First-principles data

Crystal, Space group, Theory, Result, expt.
Te₂Br, P1̄, HSE06, computed E_g 0.7 eV, "Te2Br (phase not stated): band gap 0.6 eV (single crystal, electrical conductivity vs temperature)"
K4PbO3, P21, r2SCAN, enthalpy of formation -1.3 eV atom⁻¹, -
MnRbO₂, P2₁/m, r2SCAN+U+rVV10, D_calc 4.66 g cm⁻³; energy relative to the most stable decomposition products 46 meV atom⁻¹, -
LaNa₂GeO₄F, I4/mcm, "the learned potential PET-MAD, at its own relaxed structure and not DFT's", MLIP equilibrium volume V_0 12.49 Å³ per atom; MLIP formation energy of the MLIP-relaxed structure -2.674 eV atom⁻¹; MLIP E_hull (MLIP-relaxed structure) 34 meV atom⁻¹, -
YRbTe₂, R3̄m, PBE, D_calc 4.70 g cm⁻³; energy relative to the most stable decomposition products -107 meV atom⁻¹; cohesive energy 3.86 eV atom⁻¹, -
FeNaBO₃, P6₃/m, r2SCAN+U, computed E_g 3.4 eV, -
gamma-TiCu, P4/nmm, PBE, B_0 132 GPa, -
Co₆P, P4/mmm, r2SCAN, largest atomic magnetic moment 2.10 Bohr magnetons; J_s 1.39 T; magnitude of the spin polarization at the Fermi level 66 %; energy change from FM to the most stable non-FM ordering 311 meV per magnetic atom, -
AlLiP₂O₇, P2₁, HSE06, enthalpy of formation -2.6 eV atom⁻¹, -
Ti3N4, C2/m, the RPA on formation and cohesion (on PBEsol's orbitals), cohesive energy E_coh from ACFDT-RPA 6.02 eV atom⁻¹, -
Ni₂La₂Cl, P6̄m2, r2SCAN+rVV10, net spin moment 0.0 μB per atom, -
CrB-type VB, -, r2SCAN, net spin moment 0.0 μB per atom, -
Sn₂Ni₂Ca, P2₁/m, PBE, enthalpy of formation -0.4 eV atom⁻¹, -
Ba2VO4, I4/mmm, "a learned potential, on a structure that the potential relaxed and DFT didn't", "volume after relaxation with a machine-learning interatomic potential instead of DFT 14.86 Å³ per atom; formation energy from a machine-learning potential on its own relaxed structure without DFT relaxation -2.980 eV atom⁻¹; ML-potential decomposition energy (negative if stable, structure relaxed by the potential and not by DFT) 11 meV atom⁻¹", -
HCl₂O₂Br, P2₁, r2SCAN+D4, enthalpy of formation -0.1 eV atom⁻¹, -
B8 MgTe, -, HSE06, net spin moment 0.0 μB per atom, -